Simulation summary

Calculations on C18H4Cl4N4S4 (space group P-1) with r2SCAN+D3(BJ) yield an orientationally averaged effective hole mass (harmonic average) of 1.108 m_0.

With r2SCAN+SOC, we obtain for the Mo-Pt-Au compound MoPtAu (space group Cmmm, no. 65) a volume of 16 Å^3/atom.

With r2SCAN-L, we obtain for the Ni-Cu compound Ni$_{2}$Cu (space group P$\bar{3}$m1, no. 164) (+1.5% (0001) biaxial strain) a volume of 11 Å^3/atom.

With DFT-PBEsol, we obtain for SiO2 (space group P21/c) a lattice parameter along the a axis of 13.96 Å, a lattice constant b of 5.031 Å, a c lattice constant of 17.43 Å, a density of 2.031 g cm⁻³, an average nearest-neighbor distance of 1.615 Å and a β (conventional cell) of 105.7 degrees. Experimentally, SiO2 (hexagonal quartz-like) has a density of 2.65 g/cm³.

With PET-OMat-S (machine-learned potential), we obtain for the Fe-Ni compound Fe$_{3}$Ni$_{5}$ (space group R$\bar{3}$m, no. 166) (+0.8% (0001) biaxial strain) a volume of 11 Å^3/atom.

Calculations on W$_{3}$C (tungsten carbide) (space group Pnma, no. 62) (fixed Cr$_{3}$C cell) with PET-OMat-S (machine-learned potential) yield a Hill-averaged shear modulus G$_{H}$ of 319.1 GPa, a Hill-averaged Young's modulus of 865.3 GPa, a Poisson's ratio (Hill) of 0.356, a polycrystalline P-wave velocity of 7.690 km s⁻¹, a polycrystalline transverse sound velocity of 3.639 km s⁻¹ and a Debye temperature (elastic) of 571.5 K.

Calculations on TiZrVTe$_{6}$ (titanium zirconium vanadium telluride) (space group Cm, no. 8) (fixed HfZrVTe$_{6}$ cell) with rVV10 yield an average DOS within approximately ±0.2 eV of the Fermi level of 0.640 states/eV per atom, a spin polarisation of the electronic states near the Fermi level of 61.74 % and a maximum atom-resolved spin moment of 1.632 μB.

With PET-OMAD-S (machine-learned potential), we obtain for Hf$_{2}$HgC (hafnium mercury carbide) (space group Cmcm, no. 63) a lowest ω$_{opt}$(Γ) (< 0 if imaginary) of 49.29 cm⁻¹.